Calculations on BaSn(BO3)2 (R-3) with r²SCAN+rVV10 yield a ρ of 4.86 g cm⁻³, an energy relative to the most stable decomposition products of -5 meV/atom and a cohesive energy (E_coh) of 6.20 eV per atom.

With linear response in r²SCAN, we obtain for Cu3Au-type PbPt3 an electron-phonon coupling constant λ (r2SCAN) of 0.21.

Calculations on SrPd2P2 (I4/mmm) with r²SCAN, for the best-conducting or the mean polarisation (remark: above a zero of ε1 at 3.52 eV that is too damped to count) yield an energy of the lowest-lying plasmon mode for the most conducting or the mean polarization of 14.69 eV.

With r²SCAN+rVV10, we obtain for Ruddlesden–Popper Cd2Cl7Cs3 a pressure dependence of the mean index of refraction d⟨n⟩/dP of 16.06 10⁻³ per GPa, a largest longitudinal-mode acousto-optic figure of merit of 12.1 10⁻¹⁵ s³/kg and a maximum n⁷p²/(ρv) for Brillouin scattering of 190.3 10⁻⁹ m² s/kg.

With r²SCAN+rVV10, we obtain for LaCuTe2 (lanthanum copper telluride) (P3m1) a static ε_r of 16.

Calculations on C2LiO2 (C2/m) with r2SCAN yield a ρ of 1.91 g cm⁻³, an energy relative to the most stable decomposition products of 294 meV/atom and a cohesive energy (E_coh) of 5.62 eV per atom.

With r2SCAN, we obtain for intermetallic ReTc3 (P63/mmc) a formation enthalpy of 0.0 eV per atom.

With HSE06, we obtain for AlGaGeO5 (C2/c) a net spin moment of 0.0 μ_B/atom.

Calculations on intermetallic TaOs2Zn (Fm-3m) with r2SCAN yield a ρ of 17.56 g cm⁻³, an energy relative to the most stable decomposition products of 62 meV/atom, a cohesive energy (E_coh) of 6.56 eV per atom and a density of states at the Fermi level of 0.67 per eV per atom.

Calculations on intermetallic SrGa3 (I41/amd) (wavelength: 633, thickness: 10) with r²SCAN+rVV10 yield a minimum plasma frequency over polarization directions of 1.38 eV, a power reflection coefficient at 633 nm of 59 %, a localized surface plasmon resonance quality factor −ε_1/ε_2 at 633 nm of 0.00, a color coordinate L* of 81, a colour coordinate a* of 0.00 and a CIELAB b* of 4.

With r²SCAN+rVV10, we obtain for CsInSi2S6 (I4/mcm) a cell volume per atom of 30 Å³/atom.

With r²SCAN+rVV10, we obtain for 1T-HfS2 (P-3m1) a calculated smallest direct gap of 2.19 eV.